First-principles data

According to r²SCAN, orthorhombic Zr5Ru6Sn (Immm) has a mean Bader basin volume (Zr) of 12.8 Å³, a mean Bader basin volume (Ru) of 20.7 Å³ and a mean Bader basin volume (Sn) of 17.6 Å³. At the r²SCAN level, orthorhombic Y2MnSi (Amm2) shows a mean Bader basin volume (Y) of 18.2 Å³, a mean Bader basin volume (Mn) of 26.8 Å³ and a mean Bader basin volume (Si) of 30.7 Å³.